DFT results

* amorphous Al₂O₃ film on amorphous InGaZn₄O₇, O atom (bonded to 1 H at 0.97 Å, 1 Al at 1.88 Å and 1 Zn at 1.92 Å; bonded to the added H; 0.3 Å into the amorphous Al2O3 from the interface) at an O vacancy with added 2 H (charge +4; 0.3 Å into the amorphous InGaZn4O7 from the interface) in a stack: HSE06 ΔSCF (remark: atoms' shifts narrowly missed their lab check; one small model of the interface; includes a wider rearrangement of the stack; an unsure alignment; atoms move off their sites; the passivant doesn't stay bonded at the defect) core-level O 1s binding-energy shift (relative to the mean line inside the amorphous Al2O3 without the defect) 2.55 eV
* amorphous HfO₂ film on amorphous InGa₃Zn₂O₈, O atom (bonded to 1 H at 1.00 Å, 1 Ga at 1.87 Å and 1 In at 2.13 Å; bonded to the added H; 2.5 Å into the amorphous InGa3Zn2O8 from the interface) at a Ga vacancy with added H (charge -2; 3.0 Å into the amorphous InGa3Zn2O8 from the interface) in a stack: r²SCAN ΔSCF on HSE06 geometries (remark: atoms' shifts narrowly missed their lab check; one small model of the interface; includes a wider rearrangement of the stack; an unsure alignment) core-level O 1s binding-energy shift (relative to the same atom without the defect) 1.26 eV
* amorphous Ga₂O₃, O atom (neighbours Ga at 1.90 Å (which has 4 O), Ga at 1.93 Å (4 O), Ga at 1.96 Å (5 O); 2.3 Å from the defect) at an O vacancy holding one H (charge +1; as H on metal; the missing O was bonded to 3 Ga; nearest metals Ga at 1.9 Å, Ga at 1.9 Å, Ga at 2.2 Å, Ga at 3.2 Å and Ga at 3.4 Å): r²SCAN ΔSCF (remark: not checked against measurements; a learned potential made the glass; without the cell's charged background, about 0.2 eV higher per unit of positive charge) core-level O 1s binding-energy shift (relative to its element's mean in the defect-free film) 0.43 eV
* amorphous phase of In-Ga-Zn-O with 3:1:1 cation stoichiometry, O atom (neighbours Zn at 2.02 Å (which has 5 O), In at 2.18 Å (6 O), In at 2.25 Å (6 O), In at 2.25 Å (6 O)), defect-free, quenched sample 7: LAK ΔSCF on r²SCAN geometries (remark: not checked against measurements; a learned potential made the glass) core-level O 1s binding-energy shift (relative to its element's mean in the defect-free film) -0.28 eV
* amorphous phase of In-Ga-Zn-O with 2:1:2 cation stoichiometry, O atom (neighbours Ga at 1.90 Å (which has 4 O), Zn at 2.07 Å (5 O), In at 2.08 Å (4 O), Zn at 2.08 Å (3 O); 2.57 Å from the defect) at interstitial H (charge -1; as H on metal; nearest metals Zn at 1.6 Å, In at 2.1 Å, In at 2.6 Å, In at 3.0 Å and In at 3.4 Å): LAK ΔSCF on r²SCAN geometries (remark: not checked against measurements; a learned potential made the glass; usually not the lowest form at this charge; without the cell's charged background, about 0.2 eV higher per unit of positive charge) core-level O 1s binding-energy shift (relative to its element's mean in the defect-free film) -0.04 eV
* amorphous HfO₂ film on amorphous In₃GaZn₂O₈, O atom (bonded to 3 Hf at 2.04 to 2.31 Å; 5.0 Å from the defect's centre; 4.2 Å into the amorphous HfO2 from the interface) at an O vacancy (charge 0; 0.4 Å into the amorphous HfO2 from the interface) in a stack: r²SCAN ΔSCF on HSE06 geometries (remark: atoms' shifts narrowly missed their lab check; one small model of the interface) core-level O 1s binding-energy shift (relative to the mean line inside the amorphous HfO2 without the defect) -0.16 eV
* HfO₂/SiO₂ on strained Si₀.₇₅Ge₀.₂₅(001) with the in-plane lattice constant of Si, O atom (bonded to 2 Si at 1.61 to 1.64 Å with an angle of 141°; 4.1 Å from the defect's centre; 0.8 Å into the amorphous SiO2 from the Si0.75Ge0.25/SiO2 interface at the channel's lower face) at a Si dangling bond (backed by two Ge and one Si) with added Cl (charge 0; 0.1 Å into the Si0.75Ge0.25 from the Si0.75Ge0.25/SiO2 interface at the channel's lower face) in a stack: r²SCAN ΔSCF on HSE06 geometries (remark: atoms' shifts narrowly missed their lab check; one small model of the interface; the alloy is an ordered stand-in) core-level O 1s binding-energy shift (relative to the same atom without the defect) 0.09 eV
* amorphous In-Zn-O with In:Zn = 2:1, O atom (neighbours In at 2.08 Å (which has 6 O), In at 2.12 Å (5 O), In at 2.14 Å (5 O)), defect-free, quenched sample 4: HSE06 ΔSCF on r²SCAN geometries (remark: not checked against measurements; a learned potential made the glass) core-level O 1s binding-energy shift (relative to its element's mean in the defect-free film) -0.66 eV